DFT results

Q: What does RPBE on rescaled PBEsol geometries give for the (132) surface of Cu [Fm-3m] (unreconstructed, vicinal to (111)) (remark: not checked against measurements)?
A: The work function is 4.22 eV.
Measurements on Cu (Fm-3m) find a work function of 4.65 eV (clean metal electrode).

Q: What does PBEsol on r2SCAN geometries give for Ti substituting for Al at the (110) antiphase boundary in IrAl [Pm-3m, #221] (R = 1/2[1-11], after in-plane sliding away from the ideal structure) (remark: not checked against measurements)?
A: The segregation energy (on the site nearest the fault plane, negative if bound) is -0.313 eV.

Q: What does RPBE//rev-vdW-DF2 give for the reaction CO2* → CO* + O* on Mo(110) precovered with 6.2 O per nm² (1.12 nm² cell) (remark: the layer rearranges into a higher form than its reference, and a lower one may exist; any barrier to entering the layer is left out)?
A: The energy of the transition state relative to the gas-phase reactant is 0.35 eV.

Task: estimate the r2SCAN+rVV10 result for the reaction H2Se(g) → SeH* + H* (dissociative adsorption) at the two atoms of one dimer (bare Si and bare Si) on Cl/Si(001)-(2×1), Cl-covered everywhere but the reaction site (A = 2.36 nm² per surface cell).
Answer: Se-Si distance at the transition state (a bond that the reaction forms) 2.47 Å, H-Si distance at the transition state (a bond that the reaction forms) 2.26 Å, Se-H distance at the transition state (a bond that the reaction breaks) 1.59 Å and lower bound on the transition state's imaginary frequency 280 cm-1